{"compound": "Al4Pt3Co", "space_group": "R3, #146", "method": "EAM (force field)", "highest Γ-point phonon frequency of the simulation cell [cm-1]": 323.7, "ΔE_mix vs. P213 PtAl and P213 CoAl [meV per atom]": -12.89}
{"compound": "Ir2TaZr5", "space_group": "P-4m2, #115", "method": "BEEF-vdW", "mean atomic volume [Å^3/atom]": 19}
{"compound": "AlGa4AsSb4", "space_group": "Cm, #8", "method": "PET-OMat-S+D3(BJ) (machine-learned potential)", "ΔE_f [eV/atom]": -0.1}
{"compound": "Pt2MnSc", "space_group": "P4/mmm, #123", "system": "neutral manganese-site vacancy, 32-atom host supercell, chemical potentials taken from the elemental phases", "method": "PET-OMat-S (machine-learned potential)", "E_f [eV]": 0.8}
{"compound": "AgAuCa6(100)", "space_group": "I4/mmm, #139", "system": "slab thickness = 13.0 Å", "method": "HSE06", "density of states N(E) averaged over approximately E_F ± 0.2 eV [states/eV per atom]": 0.738}
{"compound": "ScRbCs2F6", "system": "film with its surfaces parallel to the (110) planes, ≈13-Å-thick layer with the outermost F substituted by Br, indices in the ordered crystal's lattice basis", "method": "PBEsol", "valence band maximum below the vacuum level [eV]": 4.8}
{"compound": "NiIr3(100)", "space_group": "I4/mmm, #139", "system": "slab thickness = 3.7 Å", "method": "HSE06", "remark": "doubtful: it includes the strain energy of another functional's geometry", "surface energy per unit area [J/m2]": 3.0}
{"compound": "Sb3AsS6", "space_group": "P21/m, #11", "system": "2D sheet, 2-layer slab", "method": "r2SCAN+D3(BJ)", "valence band maximum below the vacuum level [eV]": 5.4}
{"compound": "RhTlFr2F6(110)", "space_group": "Fm-3m, #225", "system": "slab thickness = 13.1 Å", "method": "r2SCAN+SOC", "surface energy per unit area [J/m2]": 0.3}
{"compound": "Ga3AlTeS2Se", "space_group": "Cm, #8", "method": "r2SCAN+D3(BJ)", "remark": "doubtful: it includes the strain energy of another functional's geometry", "ΔE_f [eV/atom]": -0.7}
{"compound": "Mn3CrHf2", "space_group": "R-3m, #166", "system": "rhenium-on-manganese substitution, 1-in-12 replacement", "method": "r2SCAN+rVV10", "remark": "doubtful", "density of states N(E) averaged over approximately E_F ± 0.4 eV [states/eV per atom]": 0.667, "spin polarization ratio near the Fermi energy [%]": 0.90, "total spin magnetic moment of the cell [Bohr magnetons]": 13.45, "maximum local spin moment [Bohr magnetons]": 2.811}
{"compound": "InAlCuAgTe4", "space_group": "I-4, #82", "method": "SOGGA", "mean atomic volume [Å^3/atom]": 29}